Simulation summary

At the r2SCAN+rVV10 level, YMoB4 (No. 55) shows a ΔE_f of -0.69 eV atom⁻¹.
According to r2SCAN meta-GGA, FeZnGaGe (No. 14) has a mass density of 7.07 g/cc and an E_coh per atom of 3.19 eV atom⁻¹.
According to r2SCAN+rVV10, NiTiTe4 (No. 11) has a mean atomic volume of 25.6 Å^3/atom.
According to HSE06 hybrid DFT, beta-Al2TiO5 (Cmcm) has a calculated direct band gap of 5.10 eV, a mass density of 3.74 g/cc and an energy above the lowest-energy combination of other phases of 18 meV atom⁻¹. When it is measured, the density is 3.7 g/cm³.
According to r2SCAN meta-GGA, La2NbAg (No. 2) (remark: the magnetic order is undecided) has a largest local moment of 0.30 μB, a magnetization of 0.12 T, an absolute spin polarisation at the Fermi level of 9 % and an energy by which FM order is favored over the best competing order of 0.0 meV per magnetic atom.
At the r2SCAN with spin-orbit coupling level, chalcopyrite CdSnSb2 shows a signed inversion gap at the r2SCAN level (positive if normal, negative if inverted) of -0.26 eV.
At the r2SCAN meta-GGA level, NiB8 (P-1) shows a mean atomic volume of 7.5 Å^3/atom.
At the r2SCAN meta-GGA level, NbRuIn2Sn3 (Fmmm) shows a mass density of 8.31 g/cc, an energy above the lowest-energy combination of other phases of 93 meV atom⁻¹, an E_coh per atom of 3.98 eV atom⁻¹ and a DOS at the Fermi level of 0.55 per eV per atom.
According to r2SCAN meta-GGA, V2NiCu (No. 6) has a largest local moment of 0.89 μB, a magnetization of 0.02 T and an absolute spin polarisation at the Fermi level of 4 %.
According to HSE06 with spin-orbit coupling, Ta3Pt5Sb5 (No. 5) has a calculated band gap E_g of 1.15 eV.
At the DFT (r2SCAN) level, szomolnokite (FeSO4·H2O) (start: r²SCAN) shows a band gap of the r2SCAN starting point for G0W0 of 1.40 eV.
At the r2SCAN meta-GGA level, HfGe3 (No. 63) shows a mean atomic volume of 19.5 Å^3/atom.
According to r2SCAN+U+rVV10, CuFeSc2O5 (No. 187) has a largest local moment of 3.78 μB, a magnetization of 0.00 T and an energy by which FM order is favored over the best competing order of -242 meV per magnetic atom.
According to r2SCAN meta-GGA, GdWB4 (P6/mmm) has a mass density of 10.48 g/cc, an energy above the lowest-energy combination of other phases of 156 meV atom⁻¹, an E_coh per atom of 6.57 eV atom⁻¹ and a DOS at the Fermi level of 0.26 per eV per atom.
At the r2SCAN+U level, MgNi2CoO6 (No. 146) shows a bulk modulus B of 198 GPa.
According to r2SCAN meta-GGA, Y2Sn2Te (Amm2) has a mean atomic volume of 28.1 Å^3/atom.
According to r2SCAN meta-GGA, Zn2HfGeO6 (No. 146) has a mean atomic volume of 10.5 Å^3/atom.
At the r2SCAN meta-GGA level, Ba2CrNb4O9 (No. 47) shows a bulk modulus B of 192 GPa.
According to vdW-DF-cx, La2NI3 (No. 67) has a ΔE_f of -1.62 eV atom⁻¹.
According to r2SCAN+rVV10, BiGaTiS5 (P21/m) has a mass density of 4.54 g/cc, an energy above the lowest-energy combination of other phases of 42 meV atom⁻¹ and an E_coh per atom of 4.16 eV atom⁻¹.
According to r2SCAN meta-GGA, the (041) face of Lu2NiIn2Sn4 (No. 65) (without spin polarization) has a surface energy σ of 0.94 J m⁻².
At the r2SCAN+U level, Co2VO5 (No. 15) shows a bulk modulus B of 112 GPa.
According to r2SCAN meta-GGA, TiInC (Pmmn) has a calculated band gap E_g of 0.00 eV.
According to r2SCAN meta-GGA, Ni3Pd5Ag (No. 107) has a ΔE_f of 0.00 eV atom⁻¹.